{"formula": "gaseous SiH2", "case": "name: silylene", "xc": "CCSD(T)//ωB97X-D3(BJ)", "remark": "not checked against measurements", "vertical electron affinity [eV]": 1.03, "vertical photodetachment energy of the anion [eV]": 1.05}
{"formula": "hexagonal B3 Rh7", "sg": "P63mc", "case": "r2SCAN-relaxed structure", "xc": "LAK", "a-axis ρ₀λ figure of merit in the constant-mean-free-path approximation [×10⁻¹⁶ Ω m²]": 13.9, "resistivity–mean free path product for transport along c, constant-λ approximation [×10⁻¹⁶ Ω m²]": 15.9, "resistivity scaling figure of merit ρλ (constant-λ approximation, from orientation-averaged σ) [×10⁻¹⁶ Ω m²]": 14.5}
{"formula": "elementary step SiH2Br* → SiHBr* + H* over the silicon-terminated (021) facet of C49-phase TiSi2 (axis convention a < c < b)", "xc": "harmonic transition-state theory on rev-vdW-DF2", "remark": "this method missed its lab check on barriers; the barrier may be too low, as DFT didn't follow the whole path", "log10 of the forward rate constant in s⁻¹ at 200 °C": 8.3, "log10 of the forward rate constant in s⁻¹ at 300 °C": 9.2, "log10 of the forward rate constant in s⁻¹ at 400 °C": 9.8, "log10 of the backward rate constant in site⁻¹ s⁻¹ at 300 °C and unit coverages": 7.2}
{"formula": "wurtzite AlN containing 25 at.% scandium relative to total cations", "case": "(0001) growth plane, +2% biaxial strain, disorder represented by a single quasi-random Al36Sc12N48 supercell", "xc": "LDA", "remark": "the same calculation in r2SCAN+rVV10 missed its lab check", "electromechanical coupling coefficient k_t² [%]": 32.0}
{"formula": "the gas-phase reaction MoH6 + NH3 → MoH5(NH2) + H2", "xc": "CCSD(T)//PBE0-D3(BJ)", "remark": "not checked against measurements", "reaction enthalpy change, ΔH_rxn (298 K) [kJ/mol]": -91.8}
{"formula": "orthorhombic potassium (K)", "sg": "Cmcm", "case": "r²SCAN geometry, a < b < c setting", "xc": "HSE06 + Boltzmann transport with a constant relaxation time", "remark": "the same calculation in r2SCAN missed its lab check on Hall coefficients for a constant mean free path; in the main functional it relaxed into a higher symmetry", "weak-field ordinary Hall coefficient at 295 K with the magnetic field along the a axis [×10⁻¹⁰ m³/C]": -4.85, "ordinary R_H (B ∥ b, B → 0, 295 K) [×10⁻¹⁰ m³/C]": -4.84, "low-field ordinary Hall coeff. (295 K, B ∥ c, n-type negative) [×10⁻¹⁰ m³/C]": -4.79, "ordinary R_H at 295 K (low-field limit, directional average, negative if electron-like) [×10⁻¹⁰ m³/C]": -4.83}
{"formula": "wurtzite beryllium oxide", "sg": "P63mc", "case": "Cl(i)", "xc": "DD-RSH-CAM", "remark": "a lower state may be missing; the guest may have taken a host atom's site; a further charge may be stable; this method missed its lab check", "lowest stable charge state [e]": -1}
{"formula": "the gas-phase reaction SnH3(NiPr2) → SnH3 + NiPr2", "xc": "a collision-limit estimate on CCSD(T)//PBE0-D3(BJ)", "remark": "not checked against measurements", "common logarithm of an upper bound on the high-pressure-limit rate constant in s⁻¹ at 200 °C": -8.7, "common logarithm of an upper bound on the high-pressure-limit rate constant in s⁻¹ at 300 °C": -3.9, "common logarithm of an upper bound on the high-pressure-limit rate constant in s⁻¹ at 400 °C": -0.6}
{"formula": "clean amorphous InGaZnO4", "case": "C atom (bonded to 3 H and Si; one of 3 alike) of intact adsorbed SiHMe3, surface coverage 0.86 nm⁻²", "xc": "HSE06 ΔSCF on r²SCAN+rVV10 geometries", "remark": "not checked against measurements; one small patch, and a learned potential made the glass; at best metastable, as a reacted form is lower", "core-level C 1s binding-energy shift (relative to C bonded to 3 H and Si in gaseous SiHMe3) [eV]": 0.21}
{"formula": "dissociative electron capture by gaseous TiCl4(NH3) to give TiCl3(NH3)⁻ and atomic chlorine", "xc": "r²SCAN-D4//ωB97X-D3(BJ)", "remark": "not checked against measurements", "thermodynamic threshold (T = 0 K) [eV]": 2.43}
{"formula": "gas-phase reaction MoO2Br → MoOBr + O", "xc": "optB88-vdW//PBE0-D3(BJ)", "remark": "not checked against measurements", "molar enthalpy of reaction at 298 K [kJ/mol]": 673.8}
{"formula": "a-Si2N2O", "case": "reaction Si-O + HCl → Si-Cl + H-O of one molecule with one Si-O bond, one site picked for a low-lying TS, d(Si–O) = 1.63 Å, ∠Si–O–Si = 122°, attacked Si bound to 3 O + 1 N, leaving O to 2 Si", "xc": "PBE0-D3(BJ) on r²SCAN+rVV10 geometries", "remark": "a learned potential made the glass", "theoretical band gap at Γ of the host cell before the molecule is added [eV]": 5.91, "theoretical HOMO–LUMO gap of the reactant-complex cell at Γ [eV]": 5.94}
{"formula": "formation of the AsHBr⁺/H⁻ ion pair in electron collisions with free AsH2Br molecules", "xc": "CCSD(T)//ωB97X-D3(BJ)", "remark": "not checked against measurements", "thermodynamic threshold (T = 0 K) [eV]": 10.94}
{"formula": "Ru(0001) slab with H adatoms in threefold fcc sites at full monolayer coverage", "case": "surface Ru atom (bonded to 2 H and 9 Ru, and to N of the adsorbate; 0.1 Å above the adsorbate-free surface's top heavy atom; one of 2 alike) beside reacted NH (turned into NH2 (with H from the slab, on Ru)), surface coverage 0.99 nm⁻²", "xc": "r²SCAN+rVV10", "remark": "other products may be lower", "minimum bond distance r_min(Ru–H) [Å]": 1.85, "longest Ru-H bond distance [Å]": 1.87, "smallest bonded Ru–Ru distance [Å]": 2.57, "d_max(Ru–Ru) [Å]": 2.77, "substrate–adsorbate bond distance d(Ru–N) [Å]": 2.09}
{"formula": "amorphous In2O3", "case": "O atom (bonded to 4 In; 3.69 Å from the defect) at interstitial H (charge +1; as a hydroxyl; nearest metals In at 2.6 Å, In at 2.6 Å, In at 2.8 Å, In at 2.8 Å and In at 3.5 Å)", "xc": "LAK on r²SCAN geometries", "remark": "such values missed their lab check; a learned potential made the glass", "¹⁷O C_Q [MHz]": 3.20}
{"formula": "OH-terminated α-cristobalite SiO2(101), 4.9 single SiOH/nm²", "case": "reaction O-Sn(NMe2)3* + H → O-Sn(NMe2)2* + HNMe2 (ligand's removal by a hydrogen atom; following O-H* + Sn(NMe2)4 → O-Sn(NMe2)3* + HNMe2; the grafted Sn is bonded to one O of the surface), lateral cell area of 1.63 nm²", "xc": "rev-vdW-DF2//r²SCAN+rVV10", "remark": "not checked against measurements; the surface has already gained unpaired spins", "reactant adsorption energy (negative if bound) [eV]": -0.99}
{"formula": "amorphous 2:1:2 indium-gallium-zinc oxide", "case": "In atom (bonded to 5 O; 4.00 Å from the defect) at an O vacancy holding one H (charge -1; as H on metal; the missing O was bonded to 3 In; nearest metals In at 2.1 Å, In at 2.1 Å, In at 2.2 Å, Ga at 3.3 Å and In at 3.3 Å)", "xc": "r²SCAN", "remark": "not checked against measurements; a learned potential made the glass; metals trap two of the electrons, and in HSE06 such forms are almost never as stable as charge +1; without the cell's charged background, about 0.2 eV higher per unit of positive charge; with the core hole its sign may differ", "initial-state ΔBE(In 1s) vs. the In mean in the defect-free film [eV]": 0.34, "initial-state indium 1s core-electron binding energy minus that of the same atom without the defect [eV]": 0.05}
{"formula": "wurtzite GaN containing 33.3 at.% scandium relative to total cations", "case": "(0001) film, -2% biaxial strain, one Ga32Sc16N48 SQS, single-domain", "xc": "r²SCAN", "remark": "not checked against measurements", "elastic modulus C11 [GPa]": 303, "elastic modulus C12 [GPa]": 154, "elastic modulus C13 [GPa]": 128, "elastic modulus C33 [GPa]": 285, "elastic modulus C44 [GPa]": 67}
{"formula": "the gas-phase reaction Zn(NHMe)2 → Zn(NHMe) + NHMe", "xc": "a collision-limit estimate on PBE0-D3(BJ)", "remark": "not checked against measurements", "common logarithm of an upper bound on the high-pressure-limit rate constant in s⁻¹ at 200 °C": -14.1, "common logarithm of an upper bound on the high-pressure-limit rate constant in s⁻¹ at 300 °C": -8.2, "common logarithm of an upper bound on the high-pressure-limit rate constant in s⁻¹ at 400 °C": -4.1}
{"formula": "gas-phase reaction SiH3(NsBu2) → SiH2 + HNsBu2", "xc": "CCSD(T)//PBE0-D3(BJ)", "remark": "not checked against measurements", "reaction enthalpy change, ΔH_rxn (298 K) [kJ/mol]": 263.1}
{"formula": "m-HfO2(010) with TiN(001) top and bottom electrodes", "case": "Hf atom (bonded to 4 O at 2.02 to 2.30 Å, 1 C at 2.06 Å and 1 N at 2.19 Å; bonded to the added C; 2.3 Å into the monoclinic HfO2(010) from the electrode's outer plane) at C on O's site (2.2 Å into the monoclinic HfO2(010) from the electrode's outer plane) in a stack", "xc": "LAK ΔSCF on r²SCAN geometries", "remark": "atoms' shifts narrowly missed their lab check; one small model of the interface; the stack has a lower, rebuilt form; includes a wider rearrangement of the stack; without the defect, a final state screened by an electron from the metal, up to 1 eV under the poorly screened one; the frozen core made Hf's shifts 21% too large in test molecules", "Hf 4f chemical shift relative to the same atom in the absence of the defect [eV]": -1.01}
{"formula": "Pt(111) (clean surface)", "case": "ordered monolayer of the thiol C8H18S (R-SH → RS* + ½ H2, R = octyl), 4.28 molecules/nm², 2 per cell", "xc": "r²SCAN+rVV10 on rev-vdW-DF2 geometries", "remark": "this kind of calculation missed its lab check; such changes were mostly too negative", "ΔΦ [eV]": -2.21}
{"formula": "intermediate in the aqueous cleavage of the Si-N bond of Si(OH)3-NH2 (a cluster model of silicon nitride) by H3PO4", "case": "2 further explicit waters, etchant at 1 mol/L, associative path; at this point: adduct", "xc": "ωB97M-V/SMD//B3LYP-D4", "WBI of the Si–N bond to the leaving group": 0.42, "partial charge on the central Si from IAO population analysis [e]": 1.86, "IAO charge on the leaving N [e]": -0.77}
{"formula": "amorphous In-Ga-Zn oxide (In:Ga:Zn = 3:1:1)", "case": "nearest metal to an H on metal at an O vacancy holding one H (charge +1)", "xc": "LAK ΔSCF on r²SCAN geometries", "remark": "not checked against measurements; a learned potential made the glass; without the cell's charged background, about 0.2 eV higher per unit of positive charge; some sites include a lasting rearrangement of the glass", "average In 3d chemical shift at 5 indium sites from the mean indium binding energy in the defect-free film [eV]": 0.10, "lowest In 3d binding energy shift among 5 In sites with respect to the In average in the defect-free film [eV]": -0.21, "In 3d core-level shift (CLS) from the mean In 3d BE of the defect-free film, maximum across the 5 sites that are In [eV]": 0.27}
{"formula": "hexagonal tantalum disilicide (TaSi2)", "sg": "P6222", "case": "Pt(Ta)", "xc": "r²SCAN", "remark": "not checked against measurements", "dissolution energy of Pt with elemental bulk Pt and Ta as reference states [eV]": 2.07}
{"formula": "Ru in place of one Ir atom 2.3 Å below the Al/Ir-terminated IrAl(110) surface", "xc": "rev-vdW-DF2", "remark": "this method missed its lab check on pure metals", "Ru-for-Ir substitution energy vs. solid ruthenium and iridium [eV]": 0.37, "segregation energy ΔE_seg referenced to a like site 4.4 Å beneath the surface (negative values favour this site) [eV]": 0.21}
{"formula": "surface reaction AlCl3(ads) + CuCl(ads) → AlCl4(ads) + Cu(ads) on Al-terminated θ-CuAl2(001)", "xc": "optB88-vdW//rev-vdW-DF2", "remark": "the same calculation in rev-vdW-DF2 missed its lab check; the surface itself rearranges", "ΔE‡ from the separately adsorbed reactants [eV]": 0.54}
{"formula": "amorphous HfO2 with 6.7×10¹⁴ OH/cm²", "case": "inhibitor layer of phenylphosphonic acid (bound by PhPO3H2 + OH* → PC6H5O3* + H* + H2O), slab cell with a surface area of 1.19 nm²", "xc": "HSE06-D3(BJ)//r²SCAN+rVV10", "remark": "r2SCAN+rVV10 missed its lab check on layers' densities and losses; one patch of a glass that a learned potential made; the first product reacted further", "differential adsorption reaction energy per molecule, 0 → 0.8 molecules/nm² (negative = exothermic) [eV]": -2.22, "differential adsorption reaction energy per molecule, 0.8 → 1.7 molecules/nm² (negative = exothermic) [eV]": -2.04, "differential adsorption reaction energy per molecule, 1.7 → 2.5 molecules/nm² (negative = exothermic) [eV]": -2.36, "differential adsorption reaction energy per molecule, 2.5 → 3.3 molecules/nm² (negative = exothermic) [eV]": -1.18, "differential adsorption reaction energy per molecule, 3.3 → 4.2 molecules/nm² (negative = exothermic) [eV]": -0.28}
{"formula": "Si(100)-(2×1) with the dangling bond of every dimer atom saturated by one H", "case": "Cl atom (in Cl5Si2; bonded to Si; one of 5 alike) of the adsorbed product of the step Si-H* + Si2Cl6 → Si-Si(SiCl3)Cl2* + HCl (SiCl3 = trichlorosilyl), surface coverage 0.85 nm⁻²", "xc": "r²SCAN ΔSCF on r²SCAN+rVV10 geometries", "remark": "not checked against measurements; the product may have lower forms", "E_B(Cl 2p3/2) − E_B(Cl 2p3/2, Cl bonded to Si in Si2Cl6 gas) [eV]": -1.54, "ΔBE_initial(Cl 2p3/2) vs. Cl bonded to Si in Si2Cl6(g) [eV]": -0.35, "final-state contribution to the Cl 2p3/2 core-level shift relative to Cl bonded to Si in gas-phase Si2Cl6 [eV]": -1.19}
{"formula": "bare NiAl(110)", "case": "O atom (bonded to C and Ti) of intact adsorbed Ti(OMe)4, coverage 1.08 per nm²", "xc": "RPBE ΔSCF on r²SCAN+rVV10 geometries", "remark": "not checked against measurements", "core-level O 1s binding-energy shift (relative to O bonded to C and Ti in gaseous Ti(OMe)4, after adding the adsorbate-free surface's work function) [eV]": -0.92}
{"formula": "amorphous In-Ga-Zn oxide (In:Ga:Zn = 5:1:6)", "case": "In atom (bonded to 6 O; 3.09 Å from the defect) at interstitial H (charge +1; as a hydroxyl; nearest metals Zn at 2.2 Å, Zn at 2.5 Å, In at 2.6 Å, In at 2.7 Å and Ga at 2.9 Å)", "xc": "r²SCAN", "remark": "such values missed their lab check, which had only other elements; a learned potential made the glass", "¹¹⁵In C_Q [MHz]": -191, "quadrupolar asymmetry parameter η_Q": 0.74}
{"formula": "gas-phase reaction IrHF2 → IrF + HF", "xc": "ωB97M-V//PBE0-D3(BJ)", "remark": "not checked against measurements; the saddle lies below the separated products", "enthalpy of activation at 298 K (one step) [kJ/mol]": 148.0, "single-step Gibbs free energy barrier at 298 K and 1 bar [kJ/mol]": 147, "single-step Gibbs free energy barrier at 500 K and 1 bar [kJ/mol]": 146, "single-step Gibbs free energy barrier at 700 K and 1 bar [kJ/mol]": 146}